Computed values

Task: estimate the r²SCAN result for BaAg2Zn in R-3m, No. 166.
Answer: mass per unit volume 6.588 g/cm³, average nearest-neighbor distance ⟨d_NN⟩ 2.877 Å, lattice parameter along the a axis 4.642 Å, length of lattice vector c 16.96 Å and avg. NN distance at the Ba site (14 neighbors) 3.665 Å

Q: What does r²SCAN give for AuHg2BSe4 in I-4?
A: The mass per unit volume is 8.005 g/cm³, the average nearest-neighbor distance ⟨d_NN⟩ is 2.301 Å, the lattice parameter along the a axis is 5.830 Å, the length of lattice vector c is 11.29 Å and the avg. NN distance at the Au site (4 neighbors) is 2.593 Å.

Task: estimate the r2SCAN+rVV10 result for CaFe2I6 in C2/m, No. 12.
Answer: mass per unit volume 4.853 g/cm³, average nearest-neighbor distance ⟨d_NN⟩ 2.850 Å, lattice parameter along the a axis 17.83 Å, b 4.199 Å, length of lattice vector c 8.595 Å and angle between the a and c axes of the conventional cell 103.8 °

Task: estimate the r²SCAN result for AuAg4In in P2/m, No. 10.
Answer: mass per unit volume 11.41 g/cm³, average nearest-neighbor distance ⟨d_NN⟩ 2.896 Å and average nearest-neighbor distance around In (CN = 12) 2.962 Å

Q: What does r²SCAN give for Hf2SnSiO8 in Cmm2, No. 35?
A: The mass per unit volume is 7.842 g/cm³, the average nearest-neighbor distance ⟨d_NN⟩ is 1.914 Å, the lattice parameter along the a axis is 6.555 Å, the b is 6.600 Å, the length of lattice vector c is 6.184 Å and the avg. NN distance at the Si site (6 neighbors) is 1.823 Å.

Q: What does r²SCAN give for AgAlB4 in Immm, No. 71?
A: The mass per unit volume is 5.193 g/cm³, the average nearest-neighbor distance ⟨d_NN⟩ is 1.978 Å, the lattice parameter along the a axis is 3.061 Å, the b is 5.290 Å, the length of lattice vector c is 7.033 Å and the avg. NN distance at the Ag site (12 neighbors) is 2.508 Å.

Task: estimate the r²SCAN result for SrPt3Cu2 in P6/mmm, No. 191.
Answer: mass per unit volume 12.72 g/cm³, average nearest-neighbor distance ⟨d_NN⟩ 2.671 Å, lattice parameter along the a axis 5.425 Å, length of lattice vector c 4.097 Å and avg. NN distance at the Sr site (18 neighbors) 3.310 Å

Task: estimate the r²SCAN result for NiSi in P4/nmm, No. 129.
Answer: mass per unit volume 6.347 g/cm³, average nearest-neighbor distance ⟨d_NN⟩ 2.331 Å, lattice parameter along the a axis 3.119 Å, length of lattice vector c 4.668 Å and avg. NN distance at the Ni site (6 neighbors) 2.360 Å
When NiSi (Pnma) is measured, the density is 5.92 g/cm³.

Task: estimate the r²SCAN result for Ta4Re in R-3m, No. 166.
Answer: mass per unit volume 17.60 g/cm³, average nearest-neighbor distance ⟨d_NN⟩ 2.774 Å, lattice parameter along the a axis 4.580 Å, length of lattice vector c 14.18 Å and avg. NN distance at the Re site (8 neighbors) 2.785 Å

Task: estimate the r²SCAN result for Ru3ZnSiGe in I4/mmm, No. 139.
Answer: mass per unit volume 9.902 g/cm³, average nearest-neighbor distance ⟨d_NN⟩ 2.521 Å, lattice parameter along the a axis 4.185 Å, length of lattice vector c 17.97 Å, average nearest-neighbor distance around Si (CN = 8) 2.540 Å and average nearest-neighbor distance around Ge (CN = 8) 2.538 Å

Q: What does r²SCAN give for ZnIr2Sn2 in P-3m1, No. 164?
A: The mass per unit volume is 12.62 g/cm³, the average nearest-neighbor distance ⟨d_NN⟩ is 2.683 Å, the lattice parameter along the a axis is 4.361 Å, the length of lattice vector c is 5.490 Å and the avg. NN distance at the Zn site (6 neighbors) is 2.680 Å.

Task: estimate the r²SCAN result for HgCdSTe in R3m, No. 160.
Answer: mass per unit volume 6.426 g/cm³, average nearest-neighbor distance ⟨d_NN⟩ 2.626 Å, lattice parameter along the a axis 4.423 Å, length of lattice vector c 21.63 Å and avg. NN distance at the Hg site (4 neighbors) 2.701 Å

Q: What does r²SCAN give for Au2HgSnTe4 in I-42m, No. 121?
A: The mass per unit volume is 7.620 g/cm³, the average nearest-neighbor distance ⟨d_NN⟩ is 2.758 Å, the lattice parameter along the a axis is 6.470 Å, the length of lattice vector c is 12.74 Å and the avg. NN distance at the Sn site (4 neighbors) is 2.826 Å.

Task: estimate the r²SCAN result for CrTiTaC3 in Imm2.
Answer: mass per unit volume 8.587 g/cm³, average nearest-neighbor distance ⟨d_NN⟩ 2.152 Å and average nearest-neighbor distance around Cr (CN = 6) 2.161 Å

Task: estimate the GGA-PBEsol result for LiSc3Pd4 in Im-3m.
Answer: mass per unit volume 7.138 g/cm³, average nearest-neighbor distance ⟨d_NN⟩ 2.778 Å, lattice parameter along the a axis 6.415 Å, average nearest-neighbor distance around Sc (CN = 8) 2.778 Å and average nearest-neighbor distance around Li (CN = 8) 2.778 Å

Q: What does r²SCAN give for MgCd2Te3 in P-3m1, No. 164?
A: The mass per unit volume is 6.334 g/cm³, the average nearest-neighbor distance ⟨d_NN⟩ is 3.013 Å, the lattice parameter along the a axis is 4.273 Å, the length of lattice vector c is 10.47 Å and the avg. NN distance at the Te site (6 neighbors) is 3.023 Å.